With DFT (LDA), we obtain for Cd4MnS5 (R3m) (-3% biaxial strain in the (0001) plane) a net magnetization of 0.50 μB per atom.
Calculations on monoclinic VHfO4 (No. 14) with DFT (PBE) yield a net magnetization of 0.17 μB per atom.